Simulation summary

η-AuSn4 (Ccce), (001) facet, 9.8 Å thick film | PBE | mean distance to the nearest neighbour 2.826 Å | distance between the film's outermost nuclei 8.858 Å | shortest distance between two atoms 2.767 Å
vanadium carbide, slab cut parallel to the (001) plane, thickness of about 8 Å, with substitution of the outermost V by W | PBEsol | mean distance to the nearest neighbour 2.023 Å | height between the outermost atoms 6.795 Å | distance from a replaced site to the nearest atom of the rest of the film 1.985 Å
3R-ZrCl2 (R3m), sheet, 2 layers | PBE+D3(BJ) | mean distance to the nearest neighbour 2.591 Å | height between the outermost atoms 9.882 Å | mean spacing of the layers 6.452 Å
RuNiSi4 (P4/mmm), (101) facet, 12.8 Å thick film | PBE | mean distance to the nearest neighbour 2.329 Å | distance between the film's outermost nuclei 10.83 Å | shortest distance between two atoms 2.279 Å